DFT results

We ran rev-vdW-DF2 on the reaction AlH(N(CH3)2)2* → Al(N(CH3)2)2* + H* on Al/Rh-terminated RhAl(110) and found that its Al-H bond length in the transition state (breaking bond) is 2.58 angstrom, its ν_imag of the transition state (magnitude, slab frozen) is 354 cm^-1, its net charge on the adsorbate at the saddle point (Bader partitioning) is 0.23 e and its ZPE difference between transition state and initial state is -0.09 eV.

When the reaction AlH(Me-amd)* → Al(Me-amd)* + H* on Al/Co-terminated CoAl(110) (Me-amd: N,N'-dimethylacetamidinate) is calculated with rev-vdW-DF2, the Al-H bond length in the transition state (breaking bond) is 2.35 angstrom, the ν_imag of the transition state (magnitude, slab frozen) is 416 cm^-1 and the net charge on the adsorbate at the saddle point (Bader partitioning) is 0.75 e.

When the reaction AlH2(acac)* → AlH(acac)* + H* on Al-terminated θ-CuAl2(001) (acac: acetylacetonate) is calculated with rev-vdW-DF2, the Al-H bond length in the transition state (breaking bond) is 2.12 angstrom, the ν_imag of the transition state (magnitude, slab frozen) is 565 cm^-1 and the ZPE difference between transition state and initial state is -0.10 eV.

We ran rev-vdW-DF2 on dissociation of adsorbed AlH2F into AlHF* and H* on Al-terminated Al3Ti(110) and found that its Al-H bond length in the transition state (breaking bond) is 2.92 angstrom, its ν_imag of the transition state (magnitude, slab frozen) is 470 cm^-1, its net charge on the adsorbate at the saddle point (Bader partitioning) is -1.29 e and its ZPE difference between transition state and initial state is -0.07 eV.

When the surface reaction AlH2Cl_ads → AlHCl_ads + H_ads on single-crystal Ru(0001) is calculated with rev-vdW-DF2, the Al-H bond length in the transition state (breaking bond) is 2.47 angstrom, the ν_imag of the transition state (magnitude, slab frozen) is 415 cm^-1 and the net charge on the adsorbate at the saddle point (Bader partitioning) is 0.58 e.

We ran rev-vdW-DF2 on the dissociation of adsorbed AlHF into adsorbed AlF and H on the Al/Ir-terminated IrAl(110) surface and found that its Al-H bond length in the transition state (breaking bond) is 2.91 angstrom, its ν_imag of the transition state (magnitude, slab frozen) is 379 cm^-1, its net charge on the adsorbate at the saddle point (Bader partitioning) is 1.03 e and its ZPE difference between transition state and initial state is -0.06 eV.

When the reaction AlH(CH3)I* → Al(CH3)I* + H* on Al-terminated γ-TiAl(110) is calculated with rev-vdW-DF2 (remark: the saddle has no imaginary mode on a rigid slab; the saddle is mainly another motion than the bond's breaking), the Al-H bond length in the transition state (breaking bond) is 1.91 angstrom, the net charge on the adsorbate at the saddle point (Bader partitioning) is -1.09 e and the ZPE difference between transition state and initial state is -0.03 eV.

When the reaction AlH(CH3)2* → Al(CH3)2* + H* on Al-terminated Al3Ta(110) is calculated with rev-vdW-DF2, the Al-H bond length in the transition state (breaking bond) is 2.29 angstrom, the ν_imag of the transition state (magnitude, slab frozen) is 127 cm^-1, the net charge on the adsorbate at the saddle point (Bader partitioning) is -0.69 e and the ZPE difference between transition state and initial state is -0.09 eV.